DFT results

According to r2SCAN+SOC, Ba4Mg5La (P4/mmm) has a calculated band gap of 0.00 eV.
At the r2SCAN+rVV10 level, the (100) MoRu₂Ni surface (Imm2) (6.8-Å-thick slab) shows a calculated band gap of 0.00 eV.
According to HSE06+D3, Li₂SeI₆ (R3̄) has a calculated band gap of 2.50 eV.
At the HSE12s level, the (001) GeSi₂ surface (I4₁/amd) (hydrogen-terminated film, 12.4 Å thick) shows a calculated band gap of 1.55 eV.
According to HSE06 hybrid DFT, the (010) calcium peroxide surface (Pna2₁) (3.6-Å-thick slab) has a calculated band gap of 4.62 eV.
At the DFT-LDA level, FeCoNi₃ (R3m) shows a calculated band gap of 0.00 eV.
According to HSE06 hybrid DFT, the (110) L10 VRh surface (3.8-Å-thick slab) has a calculated band gap of 0.00 eV.
According to HSE03, MnFe₃Co₂SnSi (P4̄m2) has a calculated band gap of 0.00 eV.
Experiment gives GeS (Pnma) a band gap of 1.6 eV. At the DFT-LDA level, germanium monosulfide (Imma) shows a calculated band gap of 0.00 eV.
At the WC level, the (10-10) surface of TiNb2Zn6 (P6/mmm) (6.3 Å film) shows a calculated band gap of 0.00 eV.
At the HSE06 hybrid DFT level, the (101) surface of V3CoNi2 (P4/mmm) (9.8 Å film) shows a calculated band gap of 0.00 eV.
At the GW (G0W0 from PBE) level, RbInBr₂ (C2/c) shows a calculated band gap of 3.52 eV.